formula & case & functional & remark & result \\
\hline
bare CoSi2(111), ending in a Si-Co-Si trilayer & surface Co atom (bonded to 7 Si, and to Cl of the adsorbate; 0.5 Å below the adsorbate-free surface's top heavy atom; one of 2 alike) beside reacted SOCl2 (split into OS (on Co and Si) and 2 × Cl (on Co and Si)), coverage 0.91 per nm² & RPBE ΔSCF on r²SCAN+rVV10 geometries & its lab check passed, but had no case like this; other products may be lower & Co 2p3/2 core-level shift with respect to the substrate line -0.27 eV \\
clean Co(0001) & surface Co atom (bonded to 9 Co, and to Cl of the adsorbate; 0.1 Å above the adsorbate-free surface's top heavy atom; one of 3 alike) beside reacted SiMe3Cl (split into C2H6Si (on Co), CH3 (on Co) and Cl (on Co)), coverage 1.19 per nm² & RPBE ΔSCF on r²SCAN+rVV10 geometries & its lab check passed, but had no case like this; other products may be lower; about the mean of a spin-split line & Co 2p3/2 core-level shift with respect to the substrate line -0.18 eV \\
gaseous dicobalt octacarbonyl (Co2(CO)8) & Co atom (bonded to 5 C and Co; one of 2 alike), isolated molecule & PBEsol ΔSCF on r²SCAN+rVV10 geometries & less sure for a transition metal in a compound & core-level Co 2p3/2 binding-energy shift (relative to Co bonded to 7 C in gaseous CoCp(CO)2) 0.83 eV \\
TiSi$_{2}$(001) (Strukturbericht C54, clean surface) & Co atom (bonded to H and 2 C, and to 2 Si and Ti of the surface) of intact adsorbed CoCp2, coverage 0.64 per nm² & r²SCAN ΔSCF on r²SCAN+rVV10 geometries & not checked against measurements; the thin slab distorts; the surface is metastable, as it has a lower form; partly dissociated, with a bond stretched by over 18%; less sure for a transition metal in a compound & core-level Co 2p3/2 binding-energy shift (relative to Co bonded to 7 C in gaseous CoCp(CO)2, after adding the adsorbate-free surface's work function) -4.62 eV; initial-state part of the Co 2p3/2 shift (relative to Co bonded to 7 C in gaseous CoCp(CO)2, after adding the adsorbate-free surface's work function) -1.41 eV; final-state (screening) part of the Co 2p3/2 shift (relative to Co bonded to 7 C in gaseous CoCp(CO)2, after adding the adsorbate-free surface's work function) -3.21 eV \\
clean Si(100)-p(2×2) with buckled dimers & Co atom (bonded to 6 C, and to Si of the surface) of intact adsorbed CoCp(CO)2, coverage 0.85 per nm² & HSE06 ΔSCF on r²SCAN+rVV10 geometries & not checked against measurements; partly dissociated, with a bond stretched by over 18%; less sure, as electrons probably drifted into a level that the hole pulls down; less sure for a transition metal in a compound & core-level Co 2p3/2 binding-energy shift (relative to Co bonded to 7 C in gaseous CoCp(CO)2) -0.25 eV \\
O-covered Ir(111) (0.25 ML, fcc sites, 2×2) & Co atom (bonded to 5 C and Co) of intact adsorbed dicobalt hexacarbonyl tert-butylacetylene, coverage 0.98 per nm² & PBEsol ΔSCF on r²SCAN+rVV10 geometries & not checked against measurements; at best metastable, as a reacted form is lower; less sure for a transition metal in a compound & core-level Co 2p3/2 binding-energy shift (relative to Co bonded to 5 C and Co in gaseous CCTBA, after adding the adsorbate-free surface's work function) -1.13 eV \\
bare α-Al2O3(0001) & Co atom (bonded to 7 C) of intact adsorbed CoCp(CO)2, coverage 0.73 per nm² & HSE06 ΔSCF on r²SCAN+rVV10 geometries & not checked against measurements; less sure, as electrons probably drifted into a level that the hole pulls down; less sure for a transition metal in a compound & core-level Co 2p3/2 binding-energy shift (relative to Co bonded to 7 C in gaseous CoCp(CO)2) 0.64 eV \\
gaseous tris(acetylacetonato)cobalt (Co(acac)3) & Co atom (bonded to 6 O), isolated molecule & PBEsol ΔSCF on r²SCAN+rVV10 geometries & functionals disagree widely; less sure for a transition metal in a compound & core-level Co 2p3/2 binding-energy shift (relative to Co bonded to 7 C in gaseous CoCp(CO)2) -0.33 eV \\
clean Mo(110) & Co atom (bonded to 7 C, and to 3 Mo of the surface) of intact adsorbed CoCp(CO)2, coverage 0.89 per nm² & PBEsol ΔSCF on r²SCAN+rVV10 geometries & not checked against measurements; less sure for a transition metal in a compound & core-level Co 2p3/2 binding-energy shift (relative to Co bonded to 7 C in gaseous CoCp(CO)2, after adding the adsorbate-free surface's work function) -2.45 eV \\
clean Rh(111) & Co atom (in C6H5CoO; bonded to 6 C, and to 2 Rh of the surface) of the adsorbed product of the step CoCp(CO)2 → Co(C5H5)(CO)* + CO*, coverage 1.01 per nm² & RPBE ΔSCF on r²SCAN+rVV10 geometries & not checked against measurements; the product may have lower forms; less sure for a transition metal in a compound & core-level Co 2p3/2 binding-energy shift (relative to Co bonded to 7 C in gaseous CoCp(CO)2, after adding the adsorbate-free surface's work function) -2.64 eV \\
amorphous SiO$_{2}$ surface with OH at an areal density of 4.1 nm⁻² & Co atom (in a molecule with no bond to the surface; bonded to 5 C and Co; one of 2 alike) of intact adsorbed dicobalt hexacarbonyl tert-butylacetylene, coverage 0.69 per nm² & HSE06 ΔSCF on r²SCAN+rVV10 geometries & not checked against measurements; one small patch, and a learned potential made the glass; the surface is metastable, as it has a lower form; less sure for a transition metal in a compound & core-level Co 2p3/2 binding-energy shift (relative to Co bonded to 5 C and Co in gaseous CCTBA) -0.61 eV \\
gaseous dicobalt hexacarbonyl tert-butylacetylene (CCTBA) & Co atom (bonded to 5 C and Co; one of 2 alike), isolated molecule & RPBE ΔSCF on r²SCAN+rVV10 geometries & less sure for a transition metal in a compound & core-level Co 2p3/2 binding-energy shift (relative to Co bonded to 7 C in gaseous CoCp(CO)2) 0.38 eV \\